First-principles data

Compound	Symmetry	System	Method	Result
Y2OS2	P4/nmm	same cell size and shape as Bi2OS2	r2SCAN+D3(BJ)	stiffness matrix element C33 112.2 GPa; stiffness matrix element C44 7.44 GPa; isotropic Poisson ratio (VRH) 0.330
BaMgSeSO8	R3	at 5 GPa	HSE06+BSE	binding energy of the lowest zero-momentum exciton 1.984 eV; EX (lowest bright state) 5.801 eV; refractive index at λ = 589 nm from the Bethe–Salpeter equation 1.770
Fe2Pd3Ni	C2/m	-	AM05	net magnetic moment μ 1.29 μ_B/atom
AgCNSe	Pnnm	+2.4% biaxial strain in the (010) plane	HSE12	calculated Eg 3.44 eV